Calculated properties

With HSE06, we obtain for aluminum at a substitutional site paired with gold at a substitutional site (AlSi–AuSi) in diamond cubic silicon (charge 0, spin 1, about C3v symmetry, nucleus: Al with 3 Si at 2.43 Å and 1 Au at 2.56 Å, part of the defect, 2.56 Å from the atom with the most spin) (remark: the ground state is unsure) a ²⁷Al quadrupolar coupling constant of 18.2 MHz, an electric field gradient asymmetry parameter of 0.00, a spin-up minus spin-down electron count in the atom's Voronoi cell of 0.024 electrons, a net s-electron spin within the atom's projector augmented-wave sphere of -0.002 electrons, an atomic p spin population ρ_p (PAW sphere) of 0.002 electrons and a d-projected spin magnetization within the atom's PAW sphere of 0.006 electrons.

With DD-PBE0 on HSE06 geometries, we obtain for a substitutional oxygen impurity at the nitrogen site paired with a substitutional scandium impurity at the aluminum site (ON–ScAl) in w-aluminum nitride (charge 0, spin 1/2, about C1 symmetry, nucleus: Al with 4 N at 1.87 to 1.90 Å, 5.28 Å from the atom with the most spin) a ²⁷Al quadrupolar coupling constant of 2.01 MHz and a spin-up minus spin-down electron count in the atom's Voronoi cell of 0.010 electrons.